Simulation summary

formula; case; functional; remark; result
breaking of the silicon-silicon bond in Si(SiH3)F2-SiH3 (a molecular model of silicon) by the OH⁻ ion in water; extra explicit waters: 2, etchant: 1 M, mechanism: associative, path: alternative to the lowest found; LC-ωPBE-D3(BJ)/SMD//B3LYP-D4; "this method missed its lab check; rough, as a constrained structure stands in for a saddle"; Gibbs energy barrier at 25 °C (largest rise from the reactants or any minimum reached first) 56.9 kJ/mol
the aqueous cleavage of the Si-N bond of Si(NH2)(OH)2-NH2 (a cluster model of silicon nitride) by HO2⁻ (keeping its O-O bond); 3 further explicit waters, etchant at 1 mol/L, associative path; DLPNO-CCSD(T)/CBS//B3LYP-D4 plus ωB97M-V/SMD solvation; "this method missed its lab check; ωB97M-V's Si-N barriers are far below those from measured etch rates"; "Gibbs energy barrier at 25 °C (largest rise from the reactants or any minimum reached first) 33.8 kJ/mol; log10 of the Eyring rate per bond in s⁻¹ (25 °C, 1 mol/L of etchant) 6.9"
Si-H bond cleavage in SiH(SiH3)2-H (Si cluster model) by aqueous HF; 1 M etchant, 2 more waters treated explicitly, associative channel; r2SCAN-D4/SMD//B3LYP-D4; this method missed its lab check; "Gibbs energy barrier at 25 °C (largest rise from the reactants or any minimum reached first) 110.8 kJ/mol; log10 of the Eyring rate per bond in s⁻¹ (25 °C, 1 mol/L of etchant) -6.6"
HF(aq) cleavage of Si-O in Si(CH2OH)(OH)2-OSiH3, a model cluster for a low-k film or a monolayer of silane; 1 M etchant, 3 more waters treated explicitly, associative channel; PBE0-D3(BJ)/SMD//B3LYP-D4; this method missed its lab check; "Gibbs energy barrier at 25 °C (largest rise from the reactants or any minimum reached first) 49.6 kJ/mol; log10 of the Eyring rate per bond in s⁻¹ (25 °C, 1 mol/L of etchant) 4.1"
aqueous etch step in which F⁻ breaks the Si-O bond of Si(OH)3-OH; 1 M etchant, 4 more waters treated explicitly, associative channel; DLPNO-CCSD(T)/CBS//B3LYP-D4 plus ωB97M-V/SMD solvation; this method missed its lab check; "Gibbs energy barrier at 25 °C (largest rise from the reactants or any minimum reached first) 74.4 kJ/mol; log10 of the Eyring rate per bond in s⁻¹ (25 °C, 1 mol/L of etchant) -0.2"
wet-etch step in which HBr in water breaks the Al-N bond of the AlN cluster model Al(OH)2(H2O)-NH2; 3 additional explicit water molecules, 1 M preassociated etchant, direct pathway without an adduct, not the lowest pathway found; r2SCAN-D4/SMD//B3LYP-D4; "this method missed its lab check; the metal has fewer neighbors than in many solids, so may react far more easily than its film; the metal may hold too few waters; ωB97M-V's barriers on metals are below measured ones"; Gibbs energy barrier at 25 °C (largest rise from the reactants or any minimum reached first) 62.1 kJ/mol
Si–Si bond cleavage by aqueous HF2⁻ at the (100)-like Si(OH)2-Si edge site of the H-terminated Si10 cage cluster; extra explicit waters: 3, etchant: 1 M, mechanism: associative, path: alternative to the lowest found; LC-ωPBE-D3(BJ)/SMD//B3LYP-D4; this method missed its lab check; Gibbs energy barrier at 25 °C (largest rise from the reactants or any minimum reached first) 70.9 kJ/mol
aqueous cleavage of the Si-H bond of SiH2(CH3)-H (a cluster model of hydrogen-rich SiC or SiCO) by HF; 3 additional explicit water molecules, 1 M etchant, direct pathway without adduct formation; ωB97M-V/C-PCM//B3LYP-D4; this method missed its lab check; "Gibbs energy barrier at 25 °C (largest rise from the reactants or any minimum reached first) 106.3 kJ/mol; log10 of the Eyring rate per bond in s⁻¹ (25 °C, 1 mol/L of etchant) -5.8"
aqueous cleavage of the Si-O bond of Si(CH=CH2)(CH3)2-OSiH3 (a cluster model of a silylated oxide or low-k film) by HF with H3O⁺; extra explicit H2O: 3, etchant: 1 mol/L, preassociated, pathway: direct, no adduct; LC-ωPBE-D3(BJ)/SMD//B3LYP-D4; this method missed its lab check; "Gibbs energy barrier at 25 °C (largest rise from the reactants or any minimum reached first) 82.8 kJ/mol; log10 of the Eyring rate per bond in s⁻¹ (25 °C, 1 mol/L of preassociated etchant) -1.7"
the aqueous cleavage of the Si-C bond of SiF3-CH2F (a cluster model of a low-k film, as made or after a plasma) by water; 3 further explicit waters, in pure water, associative path; DLPNO-CCSD(T)/CBS//B3LYP-D4 plus ωB97M-V/SMD solvation; this method missed its lab check; "Gibbs energy barrier at 25 °C (largest rise from the reactants or any minimum reached first) 145.4 kJ/mol; log10 of the Eyring rate per bond in s⁻¹ (25 °C, in pure water) -12.7"
HF-induced splitting of the Si–N bond in a water-solvated silicon nitride cluster (Si(NH2)2(OH)-NHSiH3); 1 M etchant, 4 more waters treated explicitly, associative channel; r2SCAN-D4/SMD//B3LYP-D4; "this method missed its lab check; probably overstates the barrier, as another protonated group would leave first; ωB97M-V's Si-N barriers are far below those from measured etch rates"; "Gibbs energy barrier at 25 °C (largest rise from the reactants or any minimum reached first) 45.4 kJ/mol; log10 of the Eyring rate per bond in s⁻¹ (25 °C, 1 mol/L of etchant) 4.8"
the aqueous cleavage of the Si-O bond of SiF3-OHf(OH)3 (a cluster model of a silicate of Hf) by OH⁻; 3 further explicit waters, etchant at 1 mol/L, associative path; PBE0-D3(BJ)/SMD//B3LYP-D4; "this method missed its lab check; the metal has fewer neighbors than in many solids, so may react far more easily than its film; the metal may hold too few waters; forms with a further bridge, which can be much lower, were left out"; "Gibbs energy barrier at 25 °C (largest rise from the reactants or any minimum reached first) 46.4 kJ/mol; log10 of the Eyring rate per bond in s⁻¹ (25 °C, 1 mol/L of etchant) 4.7"